| formula | space group | system | theory | HSE06 hybrid-functional diffusion barrier of sodium vacancies along the easiest route [eV] |
|---|---|---|---|---|
| NaSnP | P63mc | ion: Na, by: vacancy, directions: 1 | a search for hops corrected in HSE06 (with a learned potential, which alone relaxed some or all structures) | 0.39 |